Calculated properties

zincblende silicon carbide, Mn atom occupying a C lattice site, charge +1, 2 unpaired electrons, Mn relaxed off the site, like an interstitial beside a vacancy, no free-carrier scattering, 1e20 defects/cm³, 300 K, relaxation-time approximation; PBEsol (partly with r2SCAN force constants) + T-matrix and Boltzmann transport (remark: the same calculation in r2SCAN missed its lab check on dopants that give free carriers; the defect's scattering is probably a little low; leaves out scattering by the defect's spin or reorientation; may not be converged in the phonon mesh; from a small supercell, whose images affect the defect strongly); phonon frequency at 50% thermal conductivity accumulation 1.8 THz; phonon mean free path Λ corresponding to a normalized cumulative thermal conductivity of 50% 2900 nm
amorphous Ta2O5 surface bearing 4.7 OH groups per nm², reaction O-H* + HfCl4 → O-HfCl3* + HCl at a full inhibitor layer of acetic acid (bound by AcOH + OH* → C2H3O2* + H2O; 3.9 per nm²), less one molecule per cell,, 1.27 nm² cell, gas at 10 Pa; transition-state theory on optB88-vdW//r2SCAN+rVV10 (remark: not checked against measurements; one patch of a glass that a learned potential made; the slab has a lower form; with estimated vibrations); Arrhenius activation energy of the reaction from the adsorbed state at 250 °C 0.40 eV; log10(k/s⁻¹) from the adsorbed state at 250 °C 9.3; log10 of the reaction probability per impingement at T = 250 °C 0.0